DFT results

amorphous InGaZnO4 of low density (4.75 g/cm³), O atom (bonded to 1 In, 2 Ga and 1 Zn; to 1 In, 1 Ga and 1 Zn without the defect; 2.94 Å from the defect) at interstitial H (charge -1; as H on metal; nearest metals In at 1.7 Å, Zn at 3.2 Å, Ga at 3.4 Å, Ga at 3.7 Å and Zn at 3.8 Å) by r2SCAN (remark: such values missed their lab check; a learned potential made the glass; usually not the lowest form at this charge; the sign means little, as η is near 1) → ¹⁷O quadrupolar coupling constant C_Q -2.91 MHz, η_Q 0.96
amorphous In2O3, O atom (bonded to 3 In; 3.19 Å from the defect) at an O vacancy (charge 0; the missing O was bonded to 4 In; nearest metals In at 1.8 Å, In at 2.0 Å, In at 2.6 Å, In at 3.0 Å and In at 3.7 Å) by LAK on r2SCAN geometries (remark: such values missed their lab check; a learned potential made the glass; it may ionize in a larger cell) → ¹⁷O quadrupolar coupling constant C_Q 4.09 MHz
amorphous In-Ga-Zn oxide (In:Ga:Zn = 5:1:6), O atom (bonded to 2 In and 2 Zn at 1.97 to 2.41 Å), defect-free, quenched sample 4 by HSE06 on r2SCAN geometries (remark: such values missed their lab check; a learned potential made the glass) → ¹⁷O quadrupolar coupling constant C_Q 3.51 MHz
amorphous In-Ga-Zn oxide (In:Ga:Zn = 2:1:1), O atom (bonded to 1 In, 1 Ga and 2 Zn; to 2 In, 1 Ga and 1 Zn without the defect; 3.21 Å from the defect) at an O vacancy holding one H (charge -1; as H on metal; the missing O was bonded to 1 In, 1 Ga and 1 Zn; nearest metals Zn at 1.9 Å, In at 2.2 Å, Ga at 2.4 Å, Ga at 3.0 Å and Ga at 3.4 Å) by r2SCAN (remark: such values missed their lab check; a learned potential made the glass; metals trap two of the electrons, and in HSE06 such forms are almost never as stable as charge +1; includes a lasting rearrangement of the glass) → ¹⁷O quadrupolar coupling constant C_Q -2.56 MHz, η_Q 0.63
amorphous 4:2:3 indium-gallium-zinc oxide, O atom (bonded to 3 In and 1 Zn at 2.10 to 2.25 Å), defect-free, melt-quenched sample 3 by r2SCAN with semicore states (remark: such values missed their lab check; a learned potential made the glass) → ¹⁷O quadrupolar coupling constant C_Q 2.70 MHz
amorphous 1:2:1 indium-gallium-zinc oxide, O atom (bonded to 1 In, 2 Ga and 1 Zn; 3.30 Å from the defect) at interstitial H (charge -1; as a hydroxyl; nearest metals Ga at 2.5 Å, Ga at 2.6 Å, Ga at 2.9 Å, Ga at 3.0 Å and Zn at 3.2 Å) by LAK on r2SCAN geometries (remark: such values missed their lab check; a learned potential made the glass; metals trap two of the electrons, and in HSE06 such forms are almost never as stable as charge +1) → ¹⁷O quadrupolar coupling constant C_Q 2.90 MHz
amorphous 1:3:6 indium-gallium-zinc oxide, O atom (bonded to 1 Ga and 3 Zn at 1.91 to 1.98 Å), defect-free, melt-quenched sample 3 by LAK on r2SCAN geometries (remark: such values missed their lab check; a learned potential made the glass; the sign means little, as η is near 1) → ¹⁷O quadrupolar coupling constant C_Q 1.72 MHz
amorphous In-Ga-Zn oxide (In:Ga:Zn = 3:1:2), O atom (bonded to 2 In and 1 Ga; 3.08 Å from the defect) at an O vacancy (charge +2; the missing O was bonded to 4 In; nearest metals In at 2.0 Å, In at 2.3 Å, In at 2.4 Å, In at 2.4 Å and Ga at 3.3 Å) by LAK on r2SCAN geometries (remark: such values missed their lab check; a learned potential made the glass; includes a lasting rearrangement of the glass) → ¹⁷O quadrupolar coupling constant C_Q 4.14 MHz
amorphous 1:1:2 indium-gallium-zinc oxide, O atom (bonded to 4 Zn at 1.97 to 2.03 Å), defect-free, melt-quenched sample 3 by r2SCAN with semicore states (remark: such values missed their lab check; a learned potential made the glass; the sign means little, as η is near 1) → ¹⁷O quadrupolar coupling constant C_Q -2.41 MHz
amorphous 4:1:1 indium-gallium-zinc oxide, O atom (bonded to 1 In, 2 Ga and 1 Zn; 2.67 Å from the defect) at an O vacancy holding two H (charge 0; as two H on metals; the missing O was bonded to 3 In and 1 Zn; nearest metals In at 2.1 Å, In at 2.1 Å, In at 2.1 Å, In at 3.3 Å and In at 3.8 Å) by LAK on r2SCAN geometries (remark: such values missed their lab check; a learned potential made the glass; includes a lasting rearrangement of the glass) → ¹⁷O quadrupolar coupling constant C_Q 2.80 MHz
amorphous In-Ga-Zn oxide (In:Ga:Zn = 2:2:1), O atom (bonded to 3 In and 1 Ga at 1.87 to 2.44 Å), defect-free, quenched sample 4 by LAK on r2SCAN geometries (remark: such values missed their lab check; a learned potential made the glass) → ¹⁷O quadrupolar coupling constant C_Q 2.45 MHz
amorphous 5:1:3 indium-gallium-zinc oxide, O atom (bonded to 2 In and 1 Ga at 1.84 to 2.11 Å), defect-free, melt-quenched sample 4 by LAK on r2SCAN geometries (remark: such values missed their lab check; a learned potential made the glass) → ¹⁷O quadrupolar coupling constant C_Q 3.95 MHz
amorphous-phase Ga₂O₃, O atom (bonded to 3 Ga; 3.18 Å from the defect) at an O vacancy (charge 0; the missing O was bonded to 3 Ga; nearest metals Ga at 1.5 Å, Ga at 1.6 Å, Ga at 2.2 Å, Ga at 3.4 Å and Ga at 3.5 Å) by r2SCAN (remark: such values missed their lab check; a learned potential made the glass) → ¹⁷O quadrupolar coupling constant C_Q 5.30 MHz, η_Q 0.11
amorphous 1:3:2 indium-gallium-zinc oxide, O atom (neighbours Ga at 1.89 Å (which has 5 O), Zn at 1.97 Å (4 O), In at 2.02 Å (4 O); 3.06 Å from the defect) at an O vacancy holding two H (charge 0; as two H on metals; the missing O was bonded to 2 In, 1 Ga and 1 Zn; nearest metals In at 1.6 Å, Ga at 1.8 Å, Zn at 2.7 Å, In at 3.3 Å and Ga at 3.8 Å) by HSE06 on r2SCAN geometries (remark: such values missed their lab check; a learned potential made the glass; the structure isn't a minimum in HSE06; includes a lasting rearrangement of the glass) → ¹⁷O quadrupolar coupling constant C_Q 4.89 MHz, η_Q 0.33
amorphous Ga-Zn-O with Ga:Zn = 1:2, O atom (bonded to 1 Ga and 3 Zn at 1.87 to 2.16 Å), defect-free, melt-quenched sample 1 by HSE06 on r2SCAN geometries (remark: such values missed their lab check; a learned potential made the glass) → ¹⁷O quadrupolar coupling constant C_Q 3.50 MHz
amorphous In-Ga oxide (In:Ga = 1:5), O atom (bonded to 1 In and 3 Ga; 3.00 Å from the defect) at an O vacancy (charge 0; the missing O was bonded to 3 Ga; nearest metals Ga at 1.5 Å, Ga at 1.6 Å, Ga at 2.2 Å, Ga at 3.5 Å and Ga at 3.9 Å) by r2SCAN (remark: such values missed their lab check; a learned potential made the glass) → ¹⁷O quadrupolar coupling constant C_Q -2.97 MHz, η_Q 0.84